DFT results

At the PBEsol level, a sheet of CoCl2 (+0.75% uniaxial strain along a shortest lattice vector) shows a mean nearest-neighbor separation of 2.378 Å, a separation of the outermost nuclei along the surface normal of 2.668 Å, a shortest bond length from Co to its first coordination sphere of 2.378 Å, a maximum first-shell Co–neighbour separation r_max of 2.387 Å and an in-plane strain perpendicular to the loading direction of -0.769 %.

According to PBE, wurtzite BeO (space group P63mc) (+3.6% biaxial strain in the (0001) plane, other dimensions held) has a mean nearest-neighbor separation of 1.675 Å, a shortest bond length from O to its first coordination sphere of 1.675 Å and a maximum first-shell O–neighbour separation r_max of 1.707 Å.

According to PBE, HfMgO₃ (space group R3̄) (fixed MgTiO₃ cell) has a mean nearest-neighbor separation of 1.980 Å and an avg. NN distance at the Hf site (3 neighbors) of 1.977 Å.

According to PBEsol, a sheet of WSe₂ has a mean nearest-neighbor separation of 2.536 Å, a separation of the outermost nuclei along the surface normal of 3.763 Å, a lattice parameter along the a axis of 3.255 Å, a b of 5.889 Å and an avg. NN distance at the Se site (3 neighbors) of 2.562 Å.